Calculated properties

| compound | symmetry | case | theory | remark | result |
|---|---|---|---|---|---|
| stepped Pt(100) surface with a single Nb adatom at a close-packed step | - | - | r²SCAN+rVV10 | this method missed its lab check on barriers; the adatom is metastable, as it's lower once it enters or rearranges the surface | diffusion barrier for hopping along the lower step edge 1.047 eV |
| reaction Hf(NH3)CpCl2* → HfCpCl2* + NH3* on Hf/N-terminated HfN(100) | - | - | r²SCAN+rVV10//rev-vdW-DF2 | the same calculation in rev-vdW-DF2 missed its lab check | reaction barrier measured from the adsorbed reactant 0.13 eV |
| borosilicate glass with a 4:15 molar ratio of boron to silicon (model composition Si30B8O72) | - | reaction B-O + H2 → B-H + H-O of one molecule with one B-O bond, reacting bond B–O, d = 1.37 Å, one site picked for a low TS, attacked B: 3 O neighbours, leaving O: 1 B, 1 Si neighbours at 125° to the bond, initial state with the molecule next to it | r²SCAN+rVV10 | the glass is a bond-switching model | atoms-in-molecules (AIM) charge on the B undergoing attack 2.42 e; AIM charge on the departing oxygen atom -1.63 e; Bader effective charge of the attacking H atom from the molecule 0.01 e; transferred-H Bader charge 0.00 e |
| an O vacancy with added F near the interface of Al2O3 on Ge(001) | - | 0.4 Å into the amorphous Al2O3 from interface 1, the upper (001) face of Ge against Al2O3 | HISS | one site in one model; includes a wider rearrangement of the stack; not checked against measurements | ΔE_pass (molecular F2 reference, EF at Ge midgap, negative if exothermic) -3.57 eV; reaction energy ΔE of defect + HF → passivated defect + 1/2 H2 (Fermi level at Ge midgap, negative when exothermic) -0.52 eV |
| the aqueous cleavage of the Si-O bond of SiF3-OSi(OH)3 (a cluster model of SiO2) by HF | - | 1 further explicit water, etchant at 1 mol/L, associative path | PBE0-D3(BJ)/SMD//B3LYP-D4 | this method missed its lab check; rough, as its top isn't a saddle | activation free energy at 25 °C (largest rise from the reactants or any earlier minimum) 40.6 kJ mol⁻¹; log₁₀(k_TST/s⁻¹) per bond (25 °C, [etchant] = 1 M) 5.7 |
| SiC | F-43m, #216 | silicon on the carbon sublattice at the C-core Lomer dislocation, Burgers vector 1/2⟨110⟩, line along ⟨110⟩, glide plane (001), core structure: 5/7 ring, one defect per 12.3 Å of line | DFT-r2SCAN | this method missed its lab check in Si; the crystal between the cell's cores is strongly sheared | dislocation binding energy of the defect with charge 0, positive if attractive 2.19 eV; dislocation binding energy of the defect with charge +1, positive if attractive 2.34 eV |
| Rh | Fm-3m, #225 | Nb randomly substituted for Rh, defect-to-lattice-site ratio 2.9:100, frozen ions, orientationally averaged | LDA + Kubo-Greenwood on PBEsol geometries | - | residual electrical resistivity 7.4 μΩ-cm; residual electrical resistivity normalized by defect concentration 2.6 μΩ cm per % of sites |
| h-BN | - | Si–vacancy complex (Si_B–V_B), at the measured lattice, charge -3, spin 1/2, about C1 symmetry, nucleus: B with 3 N at 1.42 to 1.47 Å, 3.23 Å from the atom with the most spin | DFT-HSE06 | - | CQ(¹¹B) 3.57 MHz; asymmetry parameter η 0.26; local spin population from Voronoi analysis 0.042 electrons; l = 1 component of the spin population in the atom's PAW sphere -0.002 electrons |
| clean silver (111) surface | - | ordered monolayer of the carboxylic acid C12H24O2 (R-COOH → RCOO* + ½ H2, R = undecyl), molecular coverage 4.63 nm⁻², 1 per periodic cell | rev-vdW-DF2 | not checked against measurements | reaction energy per molecule relative to the uncoated surface and gas-phase molecules (negative = favorable) -1.05 eV; SAM formation energy per area vs the unfunctionalized surface and gas-phase precursor (favorable when negative) -4.9 eV/nm²; substrate work function before coating 4.77 eV |
| amorphous HfF4 | - | ligand transfer F* + B(CH3)3 → CH3* + BF(CH3)2, which hands CH3 to a top Hf atom (originally bonded to 6 F), 1.39 nm^2 surface supercell | r²SCAN+rVV10 | one site of one small amorphous model | r(C-Hf) at the TS, bond formed 2.23 angstrom; r(B-F) at the TS, bond formed 1.45 angstrom; r(B-C) at the TS, bond broken 2.42 angstrom; r(F-Hf) at the TS, bond broken 2.17 angstrom; minimum possible magnitude of the TS imaginary frequency 118 cm⁻¹ |
| Gd:Hf0.5Zr0.5O2 in the antipolar Pbca phase, 12.5 cation% Gd, with compensating V_O on 3.12% of O sites | - | in-plane lattice fixed to the polar phase's (001) plane at 0% biaxial strain, most stable orientation of this phase, one Hf14Zr14Gd4O62 special quasirandom structure | HSE06 on r²SCAN+rVV10 geometries | not checked against measurements | energy relative to the polar o-phase (Pca2_1) film 1.8 meV per formula unit |
| amorphous In-Ga-Zn-O (In:Ga:Zn = 2:1:1) | - | H atom (neighbours In at 2.01 Å (which has 5 O), In at 2.25 Å (4 O), In at 2.28 Å (4 O); nearest O at 2.65 and 2.74 Å) at an O vacancy holding one H (charge 0; as H on metal; the missing O was bonded to 3 In and 1 Zn; nearest metals In at 2.0 Å, In at 2.1 Å, In at 2.4 Å, Zn at 2.5 Å and Zn at 3.5 Å) | HSE06 on r²SCAN geometries | not checked against measurements; a learned potential made the glass; it may ionize in a larger cell; this form is never the stable one in HSE06 | isotropic hyperfine coupling a_iso(¹H) 161 MHz; weakest principal hyperfine coupling to the hydrogen-1 nucleus 154 MHz; A_mid(¹H) (hyperfine principal value of intermediate magnitude) 155 MHz; ¹H A-tensor principal value (largest by absolute value) 173 MHz |
| bare w-ZnO(10-10) | - | ordered monolayer of the alcohol C4H10O (R-OH → RO* + H*, R = butyl, H* on a surface anion), molecular coverage 4.47 nm⁻², 3 per periodic cell | rev-vdW-DF2 | not checked against measurements; protons moved, so the layer isn't quite the equation's product | reaction energy per molecule relative to the uncoated surface and gas-phase molecules (negative = favorable) -1.60 eV; SAM formation energy per area vs the unfunctionalized surface and gas-phase precursor (favorable when negative) -7.2 eV/nm² |
| low-density a-InGaZnO4 (ρ = 5.24 g/cm³) | - | O atom (bonded to 2 In and 2 Zn; 3.10 Å from the defect) at an O vacancy with one H 2.3 Å away (charge +1; as H on metal; the missing O was bonded to 1 In, 1 Ga and 1 Zn; the metals nearest to the vacant site are In at 2.1 Å, Zn at 2.4 Å, Ga at 3.3 Å, In at 3.5 Å and Zn at 3.7 Å) | HSE06 on r²SCAN geometries | such values missed their lab check; a learned potential made the glass; includes a lasting rearrangement of the glass | ¹⁷O QCC (C_Q) -2.42 MHz |
| unsupported (101) slab of rutile TiO2 (space group P42/mnm) containing 6 cation layers | - | 2×1 surface cell of 50 Å², each face with 1 units of 3 O exchanged for 2 N | r²SCAN on r²SCAN+rVV10 geometries | not checked against measurements | surface formation energy (mean of both faces, relative to the crystal and free NH3 and H2O at 0 K) 2.27 J/m²; reaction energy ΔE of the bare slab with NH3, giving off H2O, per 3 O removed and 2 N incorporated (ΔE < 0 favourable) 3.230 eV; magnitude of the vacuum-level offset between the two faces 0.00 eV |
| AlN | - | Ge–Mg complex (Ge_Al–Mg_Al), Q = +1, S = 1/2, point group ~Cs | DFT-HSE06 | - | total spin population on the Al atoms -0.01 electrons; total spin population on the Ge atoms 0.00 electrons; total spin population on the Mg atoms 0.03 electrons; total spin population on the N atoms 0.98 electrons |
| clean nickel (111) surface | - | ordered monolayer of the carboxylic acid C5H10O2 (R-COOH → RCOO* + ½ H2, R = butyl), molecular coverage 3.85 nm⁻², 1 per periodic cell | optB88-vdW on rev-vdW-DF2 geometries | not checked against measurements; noisy by about 0.05 eV | substrate work function before coating 5.39 eV |
| oxygen interstitial near the heterointerface of an amorphous HfO2 film on amorphous InGaZn4O7 | - | 0.1 Å from interface 2 in a-HfO2, bonded to 1 O for q = +2 and to 2 Hf + 1 In for q = -2 | HISS | one site in one model; a metastable level in HSE06; the defect moves or rebonds away from this site; not converged with the cell's size; the same calculation in HSE06 missed its lab check | ε(+1/-2) − E_VBM, a-InGaZn4O7 2.18 eV |
| exchange reaction SnCl2(g) + AlI3(g) → SnClI(g) + AlClI2(g) | - | - | CCSD(T)//ωB97X-D3(BJ) | not checked against measurements | ΔH_rxn at 298 K -23.7 kJ mol⁻¹ |
| N diffusion along the Σ11 (113)[1-10] symmetric tilt grain boundary in fcc Cu | - | - | DFT-PBEsol | the same calculation in r2SCAN missed its lab check | diffusion activation energy along [1-10], including any defect formation 1.01 eV; diffusion activation energy along [33-2], including any defect formation 1.26 eV; activation energy in the easiest direction minus the bulk value -0.07 eV; activation energy in the easiest direction minus the bulk value, plus the segregation energy -0.69 eV |
| clean α-Al2O3(1-102) surface | - | ordered monolayer of the carboxylic acid C13H26O2 (R-COOH → RCOO* + H*, R = dodecyl, H* on a surface anion), molecular coverage 2.74 nm⁻², 2 per periodic cell | optB88-vdW on rev-vdW-DF2 geometries | this kind of calculation missed its lab check; such changes were mostly too negative | coating-induced vacuum level shift without band bending -1.04 eV |
| (101) surface of α-cristobalite SiO2 with a single-silanol density of 4.9 nm⁻² | - | etch step (*O)SiF3 + HBr(g) → *OH + SiBrF3(g) (HBr breaking the last Si-O back bond; once the site has reacted with 2 HF), supercell cross-section 1.63 nm² | transition-state theory on rev-vdW-DF2//r²SCAN+rVV10 | r2SCAN+rVV10 missed its lab check on barriers; a higher saddle may lie on the way; the saddle covers only a later part of the step | log10 of the rate constant in s⁻¹ for passage from the adsorbed state through the TS at 25 °C -9.5; log10 of the rate constant in s⁻¹ for passage from the adsorbed state through the TS at 250 °C 0.2; log10 of the rate constant in s⁻¹ for passage from the adsorbed state through the TS at 600 °C 5.4 |
| gaseous ZrCl4(OH2) | - | name: aquatetrachlorozirconium | binary-encounter-Bethe (BEB) theory on G0W0 levels//ωB97X-D3(BJ) | not checked against measurements | maximum total ionisation cross section by electron impact 20.3 Å²; electron impact energy at maximum σ_ion 71 eV |
| amorphous In-Ga-Zn-O (In:Ga:Zn = 3:2:1) | - | O atom (bonded to 3 In and 1 Zn; 3.10 Å from the defect) at interstitial H (charge -1; as H on metal; nearest metals In at 1.8 Å, Zn at 2.1 Å, Ga at 2.7 Å, Zn at 3.1 Å and Ga at 3.5 Å) | LAK on r²SCAN geometries | such values missed their lab check; a learned potential made the glass; usually not the lowest form at this charge | ¹⁷O QCC (C_Q) 2.32 MHz |